{"formula": "a 5-atom Zn cluster on bare ZrN(100)", "case": "lowest flat-lying form", "xc": "r2SCAN+rVV10", "shortest Zn-Zn distance in the cluster [Å]": 2.52, "shortest interatomic distance to N in the surface [Å]": 2.19, "cluster charge by Bader (QTAIM) partitioning [e]": -1.27, "cluster-projected net spin moment, Hirshfeld scheme [μ_B]": 0.0, "adhesion energy of the cluster to the support, without cluster relaxation energy (positive = attractive) [eV]": 5.48}